{"compound": "Fe3Co4NiB4", "space_group": "No. 38", "system": "substitutional Al impurity at the Co site (AlCo) (next to 4 B, 2 Co and 9 Fe), 1 in every 12 substituted", "method": "r2SCAN meta-GGA", "substitution energy [eV]": 0.09}
{"compound": "Cu2ZnSnSe4", "space_group": "No. 121", "system": "substitutional Cl impurity at the Se site (ClSe), 1 in every 16 substituted", "method": "HSE06 hybrid DFT", "remark": "doubtful: it includes the strain energy of another functional's geometry", "substitution energy [eV]": 0.50}
{"compound": "Au4In3SnSb4", "space_group": "No. 8", "system": "substitutional Ag impurity at the In site (AgIn) (next to 4 Au, 3 Sb and 3 Sn), 1 in every 9 substituted", "method": "r2SCAN meta-GGA", "substitution energy [eV]": 0.09}
{"compound": "TiNb3C2P2", "space_group": "P3m1", "system": "Se substituting for P (next to 3 Nb and 3 Ti), 1 in 8", "method": "SevenNet-0 (machine-learned potential)", "substitution energy [eV]": 0.31}
{"compound": "Ti5Ru6Zn", "space_group": "No. 12", "system": "substitutional Hf impurity at the Ti site (HfTi) (site 2 of 3), 1 in every 10 substituted", "method": "optB88-vdW", "remark": "doubtful: it includes the strain energy of another functional's geometry", "substitution energy [eV]": -0.03}
{"compound": "WMoS2Te2", "space_group": "No. 11", "system": "substitutional I impurity at the S site (IS) (next to 3 W), 1 in every 8 substituted", "method": "r2SCAN+rVV10", "substitution energy [eV]": 0.85}
{"compound": "Ba2RuInO6", "space_group": "Fm-3m", "system": "Cd substituting for In, 1 in 4", "method": "TM", "remark": "not the ground state; doubtful: it includes the strain energy of another functional's geometry", "substitution energy [eV]": 2.10}
{"compound": "Mg3Cd3S2Se4", "space_group": "P3m1", "system": "Al substituting for Cd (next to 3 S and 1 Se), 1 in 12", "method": "HSE06 hybrid DFT", "remark": "doubtful: it includes the strain energy of another functional's geometry", "substitution energy [eV]": 0.55}
{"compound": "natisite-type Na2TiGeO5", "system": "substitutional Ga impurity at the Ge site (GaGe), 1 in every 4 substituted", "method": "r2SCAN+D3(BJ)-ATM", "substitution energy [eV]": 2.06}
{"compound": "BaCoGa6", "space_group": "P4/mmm", "system": "Ni substituting for Co, 1 in 4", "method": "DFT (PBEsol)", "substitution energy [eV]": -0.57}
{"compound": "GeSi2C2Sn", "space_group": "No. 186", "system": "substitutional Sb impurity at the Sn site (SbSn), 1 in every 8 substituted", "method": "HSE06 hybrid DFT", "substitution energy [eV]": 1.88}
{"compound": "LaCoBN", "space_group": "P4/nmm", "system": "C substituting for B, 1 in 8", "method": "mBEEF", "remark": "doubtful: it includes the strain energy of another functional's geometry", "substitution energy [eV]": 1.08}
{"compound": "Nb2AlC MAX phase", "space_group": "No. 194", "system": "substitutional Cd impurity at the Al site (CdAl), 1 in every 8 substituted", "method": "DFT (PBEsol)", "substitution energy [eV]": 1.03}
{"compound": "PdNi4In", "space_group": "No. 216", "system": "substitutional Ga impurity at the In site (GaIn), 1 in every 4 substituted", "method": "HSE06 hybrid DFT", "remark": "doubtful: it includes the strain energy of another functional's geometry", "substitution energy [eV]": 0.21}
{"compound": "CdHgZn2Te4", "space_group": "No. 160", "system": "substitutional Mg impurity at the Zn site (MgZn) (site 2 of 2), 1 in every 8 substituted", "method": "r2SCAN+SOC", "remark": "doubtful: it includes the strain energy of another functional's geometry", "substitution energy [eV]": -0.99}
{"compound": "VCo3", "space_group": "Pm-3m", "system": "Hf substituting for V, 1 in 8", "method": "BLYP", "remark": "doubtful: it includes the strain energy of another functional's geometry", "substitution energy [eV]": -0.20}